First-principles data

Calculations on SbGaAs2 (space group Cm) with MACE-MPA-0 (machine-learned potential) yield a Hill shear modulus of 16.20 GPa and a Young's modulus E in the Hill approximation of 40.83 GPa.